alpha-Al2O3 [R-3c], Mg on Al's site next to Y on Al's site, charge +2, spin 3/2, about C1 symmetry, nucleus: Mg with 5 O at 1.89 to 2.41 Å, part of the defect, 2.52 Å from the atom with the most spin by PBEsol on HSE06 geometries (remark: the isotropic part lacks core polarization) => isotropic ²⁵Mg hyperfine coupling a 0.89 MHz, axial ²⁵Mg hyperfine coupling b (A∥ = a + 2b) -0.05 MHz
MgO [Fm-3m], Nb on Mg's site, charge +2, spin 1/2, about D4h symmetry, nucleus: Mg with 6 O at 2.05 to 2.15 Å, 3.04 Å from the atom with the most spin, mean of 4 alike by DD-PBE0 on HSE06 geometries (remark: the isotropic part lacks core polarization) => isotropic ²⁵Mg hyperfine coupling a -0.74 MHz, axial ²⁵Mg hyperfine coupling b (A∥ = a + 2b) -0.14 MHz
4H-SiC [P63mc], complex of a magnesium dopant on a silicon site and a phosphorus dopant on a carbon site, 4H polytype, charge 0, spin 1/2, on the quasi-cubic site of C and the quasi-cubic site of Si, about Cs symmetry, nucleus: Mg with 4 C at 2.03 to 2.53 Å and 1 P at 2.34 Å, part of the defect, 2.13 Å from the atom with the most spin by HSE (remark: the isotropic part lacks core polarization) => isotropic ²⁵Mg hyperfine coupling a 2.14 MHz, axial ²⁵Mg hyperfine coupling b (A∥ = a + 2b) -3.17 MHz
bixbyite In2O3 [Ia-3], complex of a magnesium dopant on an indium site and a magnesium dopant on an indium site, charge -1, spin 1/2, on the In site with 6 O at a mean 2.18 Å and the In site with 6 O at a mean 2.19 Å, about C1 symmetry, nucleus: Mg with 6 O at 2.12 to 2.26 Å, part of the defect, 2.26 Å from the atom with the most spin by r2SCAN on HSE06 geometries (remark: this charge is never the stable one; the isotropic part lacks core polarization) => isotropic ²⁵Mg hyperfine coupling a 1.65 MHz, axial ²⁵Mg hyperfine coupling b (A∥ = a + 2b) -0.17 MHz
ferroelectric orthorhombic HfO2, complex of a magnesium dopant on a hafnium site and hydrogen in an interstitial position, charge 0, spin 1/2, about C1 symmetry, nucleus: Mg with 7 O at 2.05 to 2.41 Å and 1 H at 2.16 Å, part of the defect, 2.1 Å from the atom with the most spin by HSE (remark: this charge is never the stable one; the electron may be partly the host's own; the isotropic part lacks core polarization) => isotropic ²⁵Mg hyperfine coupling a 2.81 MHz, axial ²⁵Mg hyperfine coupling b (A∥ = a + 2b) -0.24 MHz